Q: What does LDA (VWN) give for SbCl3 (R-3) (at 1 GPa)?
A: The theoretical band gap is 3.2 eV.